Calculated properties

Q: What does r2SCAN meta-GGA give for ZrCu$_4$Al (F$\bar{4}$3m)?
A: The resistivity at 300 K is 36 μΩ cm.

Task: estimate the r2SCAN meta-GGA result for BaSrCuZn (R3m).
Answer: resistivity at 300 K 37 μΩ cm

Q: What does r2SCAN meta-GGA give for VTi$_3$C$_4$ (I4/mmm)?
A: The resistivity at 300 K is 30 μΩ cm.

Task: estimate the GGA-PBEsol result for BaLaAg$_2$Zn$_2$ (P$\bar{3}$m1).
Answer: resistivity at 300 K 36 μΩ cm

Q: What does r2SCAN meta-GGA give for RuW$_2$N$_3$ (Cm)?
A: The resistivity at 300 K is 56 μΩ cm.

Task: estimate the r2SCAN meta-GGA result for Rh2CuSi (P4/mmm).
Answer: resistivity at 300 K 8 μΩ cm

Task: estimate the GGA-PBEsol result for W$_3$MoAl$_2$C$_2$ (P3m1).
Answer: resistivity at 300 K 27 μΩ cm

Task: estimate the GGA-PBEsol result for LaZn$_4$In (Cmmm).
Answer: resistivity at 300 K 19 μΩ cm